When SrTiO3 (cubic perovskite, Pm-3m) at ambient pressure is measured, the band gap is 3.2 eV. cubic STO [Pm-3m, #221] (at 1.5 gigapascals) was studied in PBEsol0, where its calculated band gap equals 3.98 eV.
ordered W0.25Mo0.75Te2 [Pmm2, #25] ([100] axis strained by +1%, remaining dimensions unchanged) was studied in HSE06@PBE, where its calculated band gap equals 1.10 eV.
Within PBE0@PBE, GeO8Si2Sn [Immm, #71] (under uniaxial strain of -1% in the [100] direction) is found to have a calculated band gap of 5.34 eV.
Al2GaSb3 [Imm2, #44] was studied in HSE06@PBE, where its calculated band gap equals 1.34 eV.